Q: What does DFT-r2SCAN give for Sc3ZrN [P4/nmm] (remark: the magnetic order is undecided)?
A: The total magnetic moment per atom is 0.1 μ_B/atom.

Q: What does DFT-r2SCAN give for a (211)-oriented Pb2AlOsO6 surface [Fm-3m]?
A: The surface energy is 1.0 J/m^2.